First-principles data

Cu2BeSiS4 [I-4] by HSE06 -> computed direct band gap 3.06 eV, crystallographic density Dx 3.62 g cm⁻³, formation energy ΔEcp relative to the most competing phases -21 meV per atom
Ni₅O₁₂Ti₃ [R3, rhombohedral] by r²SCANh -> computed direct band gap 1.83 eV, crystallographic density Dx 5.38 g cm⁻³, formation energy ΔEcp relative to the most competing phases 33 meV per atom
AuGaO₂ [R-3m, rhombohedral] by HSE06 -> computed direct band gap 2.92 eV, computed SOC-corrected band gap 0.97 eV
CuO₃Pt₂ [Cccm, orthorhombic] by HSE06 -> computed direct band gap 2.40 eV, computed SOC-corrected band gap 2.00 eV